RbGaSn2F8 in P-1 by r2SCAN+rVV10 → electron mass (at 16° from the normal to the ac plane) 0.43 m_e, electron mass (at 17° from a) 0.69 m_e, electron mass (at 19° from the normal to the ab plane) 0.99 m_e
Rb2SeS2 in Cmc21 by r2SCAN+rVV10 → volume 30.2 Å³/atom
Mg₆RhPt in I4/mmm by r2SCAN → bulk modulus 59 GPa
C₁₄H₁₂ClNO₂ in P1̄ by r2SCAN+rVV10 → distance to the next valence band 0.02 eV
Mn2GaGe in I4mm by r2SCAN → magnetisation 0.007 T, spin polarisation at Fermi level 29 %
Ta₂Nb₃Mo₂ in R3̄m by r2SCAN → quadrupole coupling size (Mo) 0.183 MHz, highest NQR line (Mo) 0.055 MHz
C₁₄H₁₂Br₂CdN₄S₂ in P1̄ by r2SCAN+rVV10 → volume 12.3 Å³/atom
Ca₂Si₅N₈ in Cc by r2SCAN → electron density of states mass 0.58 m_e, effective density of conduction states at 300 K 1.1e+19 per cm³, distance to the next conduction band 0.60 eV, hole mass 3.6 m_e, hole density of states mass 5.9 m_e, effective density of valence states at 300 K 3.6e+20 per cm³